When a free-standing 0.96 nm diameter [111] nanowire of RhAl (Pm-3m) (28 atoms per repeat, as Al14Rh14, 300 K, current along the wire) is calculated with PBEsol on rescaled r²SCAN geometries (remark: not checked against measurements), the ballistic conductance is 5.12 G₀, the specific ballistic conductance Gb/A is 0.555 ×10¹⁵ S/m², the specific ballistic conductance (G/A) divided by its bulk value is 1.29 and the fraction of bulk conductivity at the same constant scattering time is 0.396. We ran ωB97M-V/C-PCM//B3LYP-D4 on the aqueous cleavage of the Si-Si bond of Si(AsH2)(SiH3)(OH)-SiH3 (a cluster model of silicon with arsenic) by HF2⁻ (3 further explicit waters, etchant at 1 mol/L, associative path) (remark: this method missed its lab check; the change with temperature is unreliable) and found that its log10(k_Eyring/s⁻¹) per bond at 80 °C with 1 mol/L etchant is 0.7. When F on O's site next to a vacancy of Sn in rutile SnO2 (P42/mnm) (charge -2, spin 1/2, about C1 symmetry, nucleus: O with 2 Sn at 2.07 to 2.10 Å, with the most spin) is calculated with r²SCAN on HSE06 geometries, the ¹⁷O nuclear quadrupole coupling e²Qq/h is -12.9 MHz and the local spin population from Voronoi analysis is 0.847 electrons. When an N atom (in C12H31N4W; bonded to 2 C and W) of reacted W(NtBu)2(NMe2)2 (turned into C12H31N4W (with H from the slab, on O)) on hydroxylated α-quartz SiO2(0001) (9.7 geminal OH/nm²) (coverage 0.70 per nm²) is calculated with HSE06 ΔSCF on r²SCAN+rVV10 geometries (remark: not checked against measurements; other products may be lower), the core-level N 1s binding-energy shift (relative to N bonded to 2 C and W in gaseous W(NtBu)2(NMe2)2) is -0.43 eV.